Simulation summary

Calculations on the complex formed by silver on the zinc site and lithium on the zinc site (Ag_Zn–Li_Zn) in ZnO (charge 0, spin 1, about Cs symmetry, nucleus: Zn with 4 O at 1.96 to 1.98 Å, 3.28 Å from the atom with the most spin, mean of 2 alike) with PBEsol on HSE06 geometries yield a C_Q(⁶⁷Zn) of 3.98 MHz and a N↑ − N↓ in the atom's Voronoi cell of 0.013 electrons.
With r2SCAN on HSE06 geometries, we obtain for the complex formed by lithium on the zinc site and an interstitial fluorine atom (Li_Zn–F_i) in InGaZnO4 [P2/m] (Ga and Zn ordered in rows, charge +1, spin 3/2, about C1 symmetry, nucleus: Zn with 4 O at 1.94 to 1.98 Å, 4.22 Å from the atom with the most spin) a C_Q(⁶⁷Zn) of -5.71 MHz and a N↑ − N↓ in the atom's Voronoi cell of 0.018 electrons.